DFT results

r²SCAN+rVV10 with HSE06 band edges predicts that orthorhombic ZrTe5(010) deposited on orthorhombic Sr2PdO3(001) (remark: this method failed a lab check: a barrier's change between two metals on one substrate) has an n-SBH of 1.10 eV and a p-SBH of 0.93 eV.
r²SCAN with hybrid band edges gives a-Hf0.9Sm0.1O1.95 on top of 4H-SiC (remark: a learned potential made the glass; this method failed a lab check: barrier for electrons; 4f levels left out) a CBO (Hf0.9Sm0.1O1.95 relative to 4H-SiC) of 0.975 eV.
r²SCAN with HSE06 band edges predicts that Ti3Pt/Ga2AsSb(110) (remark: this method failed its lab check) has an n-SBH of -0.10 eV and a p-SBH of 0.51 eV.
r²SCAN+rVV10 with HSE06 band edges gives P6/mmm La10Si8O3(10-10) on P3221 SiO2(10-10) (remark: this method failed a lab check: a barrier's change between two metals on one substrate) an n-SBH of 3.00 eV and a p-SBH of 4.87 eV.